DFT results

We ran DFT-PBE on Zr8CN7 (Fm-3m, #225) and found that its enthalpy of formation is -1.68 eV atom⁻¹.
We ran DFT-PBE on the (100) facet of rutile (TiO2) (6.9-Å-thick slab) and found that its calculated direct band gap is 2.199 eV. Experimentally, bulk TiO2 (rutile, P42/mnm) has a smallest direct gap of 3.2 eV.
We ran hybrid DFT (HSE06) on CuBiSeO(100) surface (P4/nmm, #129) (5.8-Å-thick slab) (remark: doubtful: the step to a band edge, which was taken from another method's bands, may not hold here) and found that its calculated bandgap energy is 0.00 eV. Experiment gives bulk CuBiSeO (ZrSiCuAs type, P4/nmm) a band gap of 0.82 eV.
When the (010) surface of GaAl2As2P (Cm) (10.0 Å film) is calculated with AM05 (remark: doubtful: it includes the strain energy of another functional's geometry), the surface energy σ is 0.74 J m⁻².
We ran DFT (r2SCAN) on a neutral native hafnium interstitial in tetragonal HfH2 (24-site supercell, μ_H at the H-rich limit) and found that its defect formation energy is 10.70 eV.
When ordered In0.5Ga0.5As(010) surface (Cm, #8) (4.1-Å-thick slab) is calculated with DFT-PBEsol, the surface energy σ is 0.49 J m⁻².
We ran DFT-PBE on ordered PtGe0.5Si0.5(010) surface (Pmc21, #26) (18.3-Å-thick slab) and found that its average distance from each atom to its closest neighbor is 2.429 Å, its z_max − z_min of the slab's atomic positions is 16.80 Å and its shortest nearest-neighbor distance is 2.341 Å.
When a neutral sulfur monovacancy (next to 4 Pb and 2 Sn) in SnPbS2 (P-1, #2) (32-atom supercell, elemental reference states) is calculated with PET-OMat-S (machine-learned potential), the defect formation energy is 1.93 eV.